Computed values

Compound  Symmetry  System  Theory  Remark  Result
SnGeSSe3  -  sheet  PET-OMat-S+D3(BJ) (machine-learned potential)  without LO-TO splitting  highest optical phonon frequency at Γ 319 cm-1
B2FeNi  Imma, orthorhombic  +4.5% (001) biaxial strain, out-of-plane dimension fixed  GGA-PBE  -  density of states within about 0.2 eV of the Fermi energy 0.449 states/eV per atom; spin polarization near the Fermi level -51.38 %; highest spin magnetic moment among all atomic sites 1.017 μB
F2I2PbSr  R-3m, rhombohedral  -  GGA-PBEsol  -  average electron effective mass 1.42 mₑ
AgAs2  I4/mmm, tetragonal  -  r2SCAN meta-GGA  doubtful: it includes the strain energy of another functional's geometry  formation energy from the elements 0.30 eV per atom